crystal  symmetry  theory  remark  top zone-centre optical mode [1/cm]
orthorhombic Na2PdS2  Immm, orthorhombic  r²SCAN+rVV10  without LO-TO splitting  333
hexagonal O2SY2  P6_3/mmc, hexagonal  r²SCAN  without LO-TO splitting  565
Na2PtS2  C2/m  r²SCAN+rVV10  without LO-TO splitting  366
monoclinic AgBiI4O12  Cc, monoclinic  r²SCAN+rVV10  without LO-TO splitting  811